First-principles data

DFT-HSE06 gives CuMgSi4O10 (space group P4/ncc) a calculated band gap of 4.5 eV.

r2SCAN+rVV10 predicts that Ta2RhSe6 (space group C2/m) has a volume of 22 Å³ per atom.

r2SCAN+rVV10 gives C14H12ClNO3 (space group P-1) an electron density of states mass of 8.1 m_e, an effective density of conduction states at 300 K of 5.8e+20 per cm³, a distance to the next conduction band of 0.15 eV, a hole mass of 7.4 m_e, a hole density of states mass of 11 m_e and an effective density of valence states at 300 K of 8.9e+20 per cm³.

DFT-r2SCAN predicts that Ag5Zn2 (space group C2/c) has a mean Bader charge (Ag) of -0.12 e and a mean Bader charge (Zn) of 0.29 e.

r2SCAN + spin-orbit coupling gives C11H11Cl4N3OPd (space group P-1) a r2SCAN gap with the coupling of 1.63 eV.

r2SCAN+rVV10 gives TaTe2 (space group R3m) an elastic constant (C11) of 119 GPa, an elastic constant (C12) of 34.2 GPa, an elastic constant (C13) of 9.3 GPa, an elastic constant (C33) of 38.4 GPa, an elastic constant (C44) of 14.2 GPa and an elastic constant (C14) of 3.3 GPa.

DFT-r2SCAN predicts that CaB2C2 (space group P4/mbm) has a quadrupole coupling size (B) of 2.50 MHz, a highest NQR line (B) of 1.25 MHz, a field gradient Vzz (C) of 2.76 ×10²¹ V/m² and a field gradient's asymmetry (C) of 0.05.

r2SCAN+rVV10 predicts that Sr4InS5 (space group I4) has an interband ε2 (0.5 eV) of 0.00, an interband ε2 (0.75 eV) of 0.00, an interband ε2 (1 eV) of 0.00, an interband ε2 (1.25 eV) of 0.00, an interband ε2 (1.5 eV) of 0.00 and an interband ε2 (2 eV) of 0.54.

DFT-r2SCAN predicts that Ca3Pd2Au4 (space group C2/m) has an interband ε2 (3 eV) of 6.7 and an interband ε2 (5 eV) of 4.6.

r2SCAN+rVV10 shifted to the HSE06 gap predicts that K2BaPaTe4 (space group P2/m) has a calculated onset above band gap of 1.05 eV, an onset of direct absorption at 10 per μm of 3.68 eV, a direct absorption at 589 nm of 0.26 per μm and an efficiency of an ideal solar cell 0.5 μm thick by direct absorption of 8.4 %.

DFT-HSE06 predicts that CeCr3(BO3)4 (space group R32) has a calculated band gap of 3.5 eV.

DFT-r2SCAN gives Ba2HfVS6 (space group Fm-3m) a magnetic moment of 0.1 μB per atom.

DFT-r2SCAN gives MgAg2Au (space group P4/mmm) an electrons per atom (filled shells, Ag 4d) of 9.9, a band centre from the Fermi level (filled shells, Ag 4d) of -5.09 eV, an electrons per atom (filled shells, Au 5d) of 9.8 and a band centre from the Fermi level (filled shells, Au 5d) of -4.81 eV.

r2SCAN+rVV10 predicts that AgAsSe (space group Pnma) has a calculated band gap of 0.0 eV.

DFT-r2SCAN predicts that Mg5Pd3 (space group P-62m) has a width of hyperbolic range of 0.00 eV and a mean interband ε2 from 800 to 2500 nm of 26.

DFT-r2SCAN predicts that Mn2Fe2Ni2GaAl (space group P-4m2) has an electrons per atom (filled shells, Mn 3d) of 5.7, a band centre from the Fermi level (filled shells, Mn 3d) of -2.68 eV, an electrons per atom (filled shells, Fe 3d) of 6.9, a band centre from the Fermi level (filled shells, Fe 3d) of -2.12 eV, an electrons per atom (filled shells, Ni 3d) of 8.9 and a band centre from the Fermi level (filled shells, Ni 3d) of -2.28 eV.